DFT results

Task: estimate the r2SCAN shifted to the HSE06 gap result for tetragonal sodium niobate (space group P4/mbm).
Answer: direct optical absorption onset E_onset at 1 μm⁻¹ 3.83 eV, theoretical offset of the absorption onset above the band gap 0.82 eV, direct optical absorption onset E_onset at 10 μm⁻¹ 3.95 eV, 589 nm absorption coefficient due to k-conserving transitions 0.00 per μm and ideal solar cell efficiency for a 0.5 μm thick absorber with direct absorption only 0.3 %

Task: estimate the r2SCAN+rVV10 result for hexagonal La3AgSiTe7 (space group P6_3).
Answer: K/G 1.91, longitudinal sound velocity 3.53 km s⁻¹, v_t 1.96 km s⁻¹, average speed of sound 2.19 km s⁻¹, Debye temperature θ_D 206 K and κ_min 0.42 W/m·K

Q: What does r2SCAN give for monoclinic BaVO2(AsO4) (space group P2_1/c)?
A: The electric field gradient V_zz at Ba is -6.06 ×10²¹ V/m², the electric field gradient asymmetry η at the barium nucleus is 0.80, the absolute value of eQV_zz/h at the barium nucleus is 34.6 MHz, the highest Ba NQR frequency is 19.1 MHz, the electric field gradient V_zz at V is -6.59 ×10²¹ V/m² and the electric field gradient asymmetry η at the vanadium nucleus is 0.25.

Task: estimate the r2SCAN result for orthorhombic HfTa2Rh5 (space group Pbam).
Answer: imaginary part of the dielectric constant due to interband transitions at 3 eV 26 and imaginary part of the dielectric constant due to interband transitions at 5 eV 14

Q: What does r2SCAN+rVV10 give for monoclinic AgGeTe4 (space group P2_1/m)?
A: The ρ × λ (worst axis) is 76.9 ×10⁻¹⁶ Ω m².

Task: estimate the r2SCAN result for Sr6CdSn(BO3)6 (space group R-3).
Answer: electron DOS effective mass 0.59 m0, effective density of states at the conduction band edge at 300 K 1.1e+19 cm^-3, CB1–CB2 separation 1.56 eV, hole effective mass m_p* 11 m0, valence-band density-of-states effective mass 13 m0 and hole effective density of states (Nv) at 300 K 1.1e+21 cm^-3

Task: estimate the r2SCAN result for orthorhombic LiGaOS (space group Pmc2_1).
Answer: electron effective mass m_e* along the a direction 0.27 m0, c-axis electron effective mass 0.37 m0 and electron effective mass along the b axis 0.41 m0

Q: What does r2SCAN+rVV10 give for orthorhombic copper metasilicate (space group Pmma)?
A: The m_h* along a is 3.2 m0.